We ran r²SCAN on HSE06 geometries on N on O's site next to a vacancy of Al in alpha-Al2O3 in R-3c (charge -3, spin 1/2, about C1 symmetry, nucleus: Al with 1 N at 1.83 Å and 5 O at 1.86 to 1.99 Å, 1.83 Å from the atom with the most spin) (remark: the isotropic part lacks core polarization) and found that its isotropic ²⁷Al HFCC is -35.8 MHz and its axial part b of the aluminum-27 hyperfine interaction (A∥ = A$_{iso}$ + 2b) is 1.53 MHz.
When a germanium-for-aluminum substitution (Ge$_\text{Al}$) in wurtzite AlN (charge 0, spin 1/2, about Cs symmetry, nucleus: Al with 4 N at 1.89 to 1.90 Å, 5.2 Å from the atom with the most spin) is calculated with DD-PBE0 on HSE06 geometries (remark: this charge is never the stable one; rough, as it's sensitive to the k-mesh; the isotropic part lacks core polarization), the isotropic ²⁷Al HFCC is 8.75 MHz and the axial part b of the aluminum-27 hyperfine interaction (A∥ = A$_{iso}$ + 2b) is 0.26 MHz.